DFT results

Compound & System & Functional & Remark & Segregation energy from the fifth atomic layer to an adatom's place (negative if favourable) [eV] & Segregation energy from the fifth atomic layer to the top atomic layer (a site that bears an adatom) (negative if favourable) [eV] & Segregation energy from the fifth atomic layer to the top atomic layer (a threefold site) (negative if favourable) [eV] & Segregation energy from the fifth atomic layer to the third atomic layer (negative if favourable) [eV] \\
\hline
clean InAs(111)B-(2×2) surface & neutral P atom on As's site, A = 1.92 nm² per surface cell & r2SCAN+rVV10 & this method missed its lab check & 0.14 & 0.02 & 0.17 & -0.07 \\
clean InAs(111)B-(2×2) surface & neutral C atom on As's site, A = 1.92 nm² per surface cell & HSE06-D3(BJ)//r2SCAN+rVV10 & r2SCAN+rVV10 missed its lab check & -0.88 & 0.01 & -0.11 & -0.24 \\
clean GaAs(111)B-(2×2) surface & neutral N atom on As's site, A = 1.66 nm² per surface cell & RPBE//r2SCAN+rVV10 & r2SCAN+rVV10 missed its lab check & 0.77 & 0.03 & -0.29 & -0.42 \\